Calculated properties

Y2Zn3P4 (yttrium zinc phosphide) in P63/mmc, No. 194 (temperature: 300) was studied in Boltzmann equation in PET-MAD, on a structure that the potential relaxed and DFT didn't, where its average κ_L at 300 K (MLIP, BTE) equals 3.73 W m-1 K-1, its largest principal value of the lattice thermal conductivity tensor at 300 K (machine learning interatomic potential, phonon BTE) equals 4.96 W m-1 K-1, its lattice thermal conductivity along the least conductive direction at 300 K (BTE, machine-learned potential) equals 1.28 W m-1 K-1, its ratio of maximum to minimum directional lattice thermal conductivity at 300 K from the Boltzmann transport equation with a machine learning interatomic potential equals 3.89, its isotropic average of κ_l at 300 K in the absence of isotopic disorder (MLFF-based Boltzmann transport calculation) equals 3.83 W m-1 K-1 and its mean relative phonon linewidth at 300 K (BTE, machine-learning potential) equals 2.2 %.